DFT results

| Compound | System | Method | Remark | Voronoi spin population of the atom [electrons] |
|---|---|---|---|---|
| ferroelectric orthorhombic HfO₂ | C_O-La_Hf, charge 0, spin 1/2, on the O site with 4 Hf at a mean 2.18 Å, about C1 symmetry, nucleus: La with 7 O at 2.28 to 2.77 Å and 1 C at 2.58 Å, part of the defect, 2.58 Å from the atom with the most spin | PBEsol on HSE06 geometries | the electron may be partly the host's own | 0.021 |